Simulation summary

AMSET without the carriers' screening of phonons (r2SCAN's bands fitted to HSE06's, with spin-orbit coupling) gives alpha-GeS a relative contribution of polar optical phonons to electron scattering in the pure crystal at 300 K of 85 %, a ratio of the maximum n-type power factor along the best axis to the worst-axis power factor at the same carrier concentration (AMSET, 300 K) of 2.2, a maximum n-type power factor along the best axis at 300 K (AMSET) of 34.5 μW/(cm K²), an AMSET n-type conductivity at 300 K for n = 10¹⁹ cm⁻³ of 82 S/cm and an electron drift mobility μ computed using AMSET at a carrier density of 10¹⁹ cm⁻³ and 300 K of 51 cm²/Vs. Boltzmann equation in r2SCAN gives monoclinic Cu2MgSiSe3S (space group Cm) an average κL at 300 K (BTE, r2SCAN) of 4.60 W/m-K, a smallest principal value of the lattice thermal conductivity tensor at 300 K from the Boltzmann transport equation with r²SCAN of 4.37 W/m-K, a lattice thermal conductivity anisotropy ratio κ_max/κ_min at 300 K (BTE, r2SCAN) of 1.13, an average frequency-normalised phonon linewidth at 300 K (Boltzmann transport, r2SCAN) of 2.52 % and a fraction of the phonon thermal conductivity carried by interband tunneling at 300 K (r2SCAN BTE) of 2.28 %. r²SCAN predicts that rhombohedral Ti5Au2C3 (space group R-3m) has a width of the energy window where the principal components of Re ε differ in sign of 0.00 eV, a C*ab of 1, a CIE L* of 75, a color coordinate a* of 0.00, a CIELAB b* of 1 and a minimum ħω_p over polarizations of 2.80 eV. r²SCAN predicts that monoclinic La6P5 (space group C2/m) has a maximum on-site magnetic moment of 0.03 Bohr magnetons, a saturation magnetic polarisation Js of 0.04 T and a magnitude of the spin polarization at the Fermi level of 8 %. DD-r2SCANH predicts that trigonal Mg2SCl2 (space group P-3m1) has a difference between the lowest direct and fundamental band gaps (E_dir − Eg) in DD-r2SCANH of 0.23 eV. r²SCAN predicts that Sr2LuPt7P3 (space group I-4m2) has a ΔEf of -1.1 eV per atom. the Boltzmann equation for a metal (on r2SCAN's electron-phonon coupling, with PBEsol's spin-orbit correction) predicts that tetragonal ThSbTe (space group P4/nmm) has an electron MFP at 300 K (r²SCAN, incl. SOC correction if any) of 7.3 nm, a resistivity due to electron-phonon scattering at 300 K of 32.43 μΩ·cm, a r2SCAN square-wire resistivity ρ (w = 8 nm, T = 300 K, any SOC correction included) of 43.2 μΩ·cm, a τ_Drude (300 K, r2SCAN, SOC-corrected where applicable) of 10.1 fs, a resistivity along the most resistive direction divided by that along the least resistive (r²SCAN, any spin-orbit correction included) of 26.19 and a phonon-limited resistivity at 300 K along the most conductive direction (r2SCAN, with any spin-orbit correction) of 22.03 μΩ·cm. r²SCAN predicts that rhombohedral ScWC2 (space group R-3m) has a total magnetic moment per atom of 0.0 μB/atom.